[GFN1-xTB (tight binding)] anti-CdI2-type Ti₂O in P3̄m1, no. 164, uniaxially strained by -1% along [11̄00] (remark: without LO-TO splitting): maximum zone-center phonon frequency (no LO-TO splitting) = 344 1/cm
[PET-MAD-S 1.6 (machine-learned potential)] V₃PdN in Pm3̄m, no. 221: min. optical phonon freq. at Γ (imag. as negative) = 180.8 1/cm